Simulation summary

Formula; Space group; Case; Theory; Remark; Overall reaction energy per atom removed [eV]
MnCl2 (10-14); -; reaction Mn* + 2 Cl* + pyridine(g) → Mn vacancy + MnCl2(py)(g) (py = pyridine) at a top Mn atom (originally bonded to 5 Cl), 1.58 nm² cell; HSE06-D3(BJ)//r2SCAN+rVV10; not checked against measurements; 1.74
ZnF2(110); -; reaction Zn* + 2 F* + 2 Sn(acac)2(g) → Zn vacancy + Zn(acac)2(g) + 2 SnF(acac)(g) at a top Zn atom (originally bonded to 5 F), 1.65 nm² cell; HSE06-D3(BJ)//r2SCAN+rVV10; r2SCAN+rVV10 missed its lab check on which materials etch; 2.03
sixfold-coordinated site on ScF3(100); -; reaction Sc* + 3 F* + SiCl4(g) → Sc vacancy + ScF2Cl(g) + SiFCl3(g) at a top Sc atom (originally bonded to 6 F), 1.62 nm² cell; ωB97M-V//r2SCAN+rVV10; "r2SCAN+rVV10 missed its lab check on which materials etch; includes a rearrangement of the surface; the vacancy's form may be peculiar to r2SCAN+rVV10"; 4.17
amorphous Al2O3 with 7.2 F/nm²; -; reaction Al* + 3 F* + 3 Sn(acac)2(g) → Al vacancy + Al(acac)3(g) + 3 SnF(acac)(g) at a top Al atom (originally bonded to 2 O and 2 F), 1.11 nm² cell; RPBE//r2SCAN+rVV10; "r2SCAN+rVV10 missed its lab check on which materials etch; one patch of a glass that a learned potential made; the surface is metastable, as it has a lower form"; -0.15
fluorinated monoclinic ZrO2(-111), with 18.0 F per nm²; -; reaction Zr* + 4 F* + 3 Hhfac(g) → Zr vacancy + ZrF(hfac)3(g) + 3 HF(g) at a top Zr atom (originally bonded to already come out onto the surface, 6.4 Å from its site, and has 6 F), in a rebuilt form of the surface, 1.33 nm² cell; rev-vdW-DF2//r2SCAN+rVV10; "r2SCAN+rVV10 missed its lab check on which materials etch; the surface has many rebuilt forms, and lower ones may exist; the surface is metastable, as it has a lower form"; 1.82
CuCl2 (001); -; reaction Cu* + 2 Cl* + HBr(g) → Cu vacancy + CuClBr(g) + HCl(g) at a top Cu atom (originally bonded to 4 Cl), 1.67 nm² cell; rev-vdW-DF2//r2SCAN+rVV10; "r2SCAN+rVV10 missed its lab check on which materials etch; a lower magnetic state may exist; its electronic state is in doubt"; 2.56
bulk crystalline HfF4; C2/c; etch reaction HfF4(s) + 2 CH3OH(g) → HfF2(OCH3)2(g) + 2 HF(g); HSE06-D3(BJ)//r2SCAN+rVV10; only r2SCAN+rVV10 has a lab check's verdict; 3.10
β-phase ZrF4(-111); -; reaction Zr* + 4 F* + 2 Hacac(g) → Zr vacancy + ZrF2(acac)2(g) + 2 HF(g) at a top Zr atom (originally bonded to 6 F), 1.80 nm² cell; HSE06-D3(BJ)//r2SCAN+rVV10; r2SCAN+rVV10 missed its lab check on which materials etch; 1.99
bulk crystalline SrF2; Fm-3m; etch reaction SrF2(s) + Hacac(g) → SrF(acac)(g) + HF(g); RPBE//r2SCAN+rVV10; only r2SCAN+rVV10 has a lab check's verdict; 2.93
fluorinated β-Ga2O3(010) with 11.6×10¹⁴ F/cm²; -; reaction Ga* + 3 F* + PEt3(g) → Ga vacancy + GaF3(PEt3)(g) at a top Ga atom (originally bonded to 3 F and 2 O), 1.37 nm² cell; RPBE//r2SCAN+rVV10; "not checked against measurements; the surface is metastable, as it has a lower form"; 0.76
bulk crystalline In2O3; Ia-3; etch reaction 1/2 In2O3(s) + 3 HCl(g) + NH3(g) → InCl3(NH3)(g) + 1.5 H2O(g); HSE06-D3(BJ)//r2SCAN+rVV10; "only r2SCAN+rVV10 has a lab check's verdict; the last uptake includes an O atom's return to its site"; -1.60
AlF3/α-AlF3(01-12) with one AlF3 unit added; -; reaction Al* + 3 F* + pyridine(g) → AlF3(py)(g) (py = pyridine) at the added Al atom (originally bonded to 5 F), 1.92 nm² cell; HSE06-D3(BJ)//r2SCAN+rVV10; not checked against measurements; 1.25
adatom on Ru(0001); -; reaction Ru* + 3 CO(g) → Ru(CO)3(g) at the added Ru atom (originally bonded to 3 Ru), 1.57 nm² cell; r2SCAN+rVV10; not checked against measurements; -1.77
bulk crystalline Cu2O; Pn-3m; etch reaction 1/2 Cu2O(s) + Htfac(g) → Cu(tfac)(g) + 0.5 H2O(g) (tfac = trifluoroacetylacetonate); r2SCAN+rVV10; -; 1.96
FeCl2 (10-14); -; reaction Fe* + 2 Cl* + CO(g) → Fe vacancy + FeCl2(CO)(g) at a top Fe atom (originally bonded to 5 Cl), 1.50 nm² cell; r2SCAN+rVV10; "not checked against measurements; includes a rearrangement of the surface; the vacancy's form may be peculiar to r2SCAN+rVV10"; 1.46
bulk crystalline MgF2; P42/mnm; etch reaction MgF2(s) + 2 HCl(g) → MgCl2(g) + 2 HF(g); rev-vdW-DF2//r2SCAN+rVV10; only r2SCAN+rVV10 has a lab check's verdict; 3.54